Computed values

According to r2SCAN+rVV10, spinel MgSc<sub>2</sub>Se<sub>4</sub> has a magnetic moment of 0.00 μB/atom.
According to r²SCAN, Mn4Pd (I4/m) has a magnetic moment of 0.00 μB/atom.
According to HSEsol, cubic CdO2 (Pa-3) has a magnetic moment of 0.00 μB/atom.
At the HSE06 level, Ag4Be8Si3O16 (P-3m1) shows a magnetic moment of 0.00 μB/atom.